Task: estimate the HSE06-D3(BJ)//r²SCAN+rVV10 result for the etch step (*N)2(*NH)Si(SH) + H2O(g) → (*N)2(*NH)Si(OH) + H2S(g) (H2O replacing SH) on β-Si$_3$N$_4$(0001) slab capped with 6.0 NH$_2$/nm² and 6.0 NH/nm² (A$_{cell}$ = 1.50 nm²) (remark: not checked against measurements).
Answer: E$_{ads}$ of the reactant (negative if bound) -0.40 eV, overall reaction energy (isolated reactants to isolated products) -0.50 eV, reaction energy ΔE$_r$ (free reactants to adsorbed products, desorption excluded) -0.90 eV and desorption energy E$_{des}$ of the volatile product 0.39 eV

Q: What does scalar-relativistic r²SCAN give for a free pair of neutral bromine and yttrium atoms (lowest-energy state found, μ > 0 for Y(δ+) polarity)?
A: The dipole moment at a separation of 0.3 Å is -1.56 D, the dipole moment at a separation of 0.35 Å is -1.50 D, the dipole moment at a separation of 0.4 Å is 0.74 D, the dipole moment at a separation of 0.45 Å is 0.42 D, the dipole moment at a separation of 0.5 Å is 1.99 D and the dipole moment at a separation of 0.6 Å is 1.51 D.

Q: What does rev-vdW-DF2 give for Ru replacing one Ni atom at a depth of 0.7 Å in Ni-terminated δ-Ni$_2$Si(100) (shortest axis b, longest axis c) (remark: this method missed its lab check on pure metals)?
A: The solute segregation energy (zero at the corresponding site 3.8 Å deep, negative where this site is more stable) is 0.36 eV.

Task: estimate the r²SCAN+rVV10//rev-vdW-DF2 result for the decomposition of CO* into C* and O* over Ru(0001) with a pre-existing adlayer of 5.9 CO/nm² (slab cell with a surface area of 1.02 nm²) (remark: not checked against measurements).
Answer: surface reaction energy ΔE, each adsorbate in its own cell -0.26 eV

Task: estimate the r²SCAN-D4/SMD//B3LYP-D4 result for Ge–Si bond cleavage in Ge(SiH$_3$)F$_2$-SiH$_3$ (a cluster model of SiGe) by OH⁻ in aqueous solution (with 3 extra explicit water molecules and 1 M etchant, via an associative route) (remark: this method missed its lab check; no saddle was found, so a constrained structure stands in for it).
Answer: ΔG of TS1 for Ge-O bond formation at 25 °C with respect to the separate reactants 27.2 kJ/mol

Task: estimate the DD-RSH-CAM + a hydrogenic model with r²SCAN's band mass result for B$_\text{i}$ in 3C-SiC (remark: a lower state may be missing; this method missed its lab check).
Answer: donor level (+1/0) above E$_v$ 2.40 eV and donor level (+1/0) below E$_c$ 0.04 eV

Q: What does ωB97M-V with measured sublimation enthalpies give for the reaction 1/2 [IrCl3]2(g) + 3/2 HCHO(g) → Ir(s) + 3/2 CO(g) + 3 HCl(g) (remark: this method missed its lab check)?
A: The reaction enthalpy at 298 K is -2.46 eV.

Q: What does PBEsol + Landauer transport give for a twin boundary on the (11-22) plane of WC-type TaN (remark: the same calculation in r2SCAN missed its lab check on pure metals' clean boundaries; sensitive to the cell, as the crystal has few channels)?
A: The AR is 29.4 fΩ m², the mean electron reflectance is 53.7 % and the ballistic Landauer conductance per unit area is 0.01828 ×10¹⁵ S/m².

Task: estimate the r²SCAN-D4//ωB97X-D3(BJ) result for the gas-phase dissociative ionization e⁻ + SnMe3F → SnMe3⁺ + F + 2 e⁻ (remark: not checked against measurements).
Answer: 0 K thermochemical threshold energy 11.68 eV

Q: What does HISS give for an O vacancy near the interface of SiO2 on Si(110) (0.2 Å into the amorphous SiO2 from interface 1, at a site bonded to 2 Si) (remark: one site in one model; one charge is only metastable; not converged with the cell's size; the same calculation in HSE06 missed its lab check)?
A: The E$_t$ − E$_v$ (+2/+1), Si is -0.04 eV and the E$_t$ − E$_v$ (+2/0), Si is -0.74 eV.

Q: What does r²SCAN-D4//PBE0-D3(BJ) give for the gas-phase reaction GeMe2(OMe)2 → GeMe2(OMe) + OMe (remark: not checked against measurements)?
A: The ΔH$_{diss}$(298 K) of the bond is 365.1 kJ/mol.

Task: estimate the r²SCAN+rVV10 result for the reaction N-H* + Ru(EtCp)(dmpd) → N-Ru(dmpd)* + EtCpH (Ru(EtCp)(dmpd) = (2,4-dimethylpentadienyl)(ethylcyclopentadienyl)ruthenium) on AlN(0001), with NH2 on three in four of the top Al atoms and NH3 on the rest (1.00 nm² cell) (remark: the polar slab has an unscreened field).
Answer: Ru-N distance of the bond formed in the reaction, in the product geometry 1.90 Å